Computed values

Compound	System	Functional	Remark	E_seg at the most stable segregation site, relative to a substitutional site in bulk CoSi (negative if bound) [eV]
Co-site Cl at the commensurate B20 CoSi(001)/TiN(111) heterointerface, Ti-terminated on the TiN side	one solute atom per 1.15 nm², matched at 6:15 surface cells, rotated by 0°, TiN strained by 1.5% and -2.4%	GGA-PBEsol	not checked against measurements; an idealized interface, with no sites tried inside the TiN; the interface was relaxed in a higher electronic state; the solute relaxes over 1 Å off that site	-3.79